Calculated properties

Calculations on bis(diethylamino)silane adsorbed on a full inhibitor layer of butanethiol (bound by BuSH → C4H9* + S* + ½ H2; 2.7 per nm²), less one molecule per cell, on clean W(110) (1.48 nm² of surface per supercell) with r2SCAN+rVV10 yield a nearest-neighbour distance from the molecule's H to surface W of 1.82 Å, a nearest-neighbour distance from the molecule's Si to surface W of 2.56 Å, a height of the precursor Si atom above the topmost heavy atom of the undisturbed layer of -2.3 Å and a sum of the Bader net atomic charges over the adsorbed molecule of -0.62 e.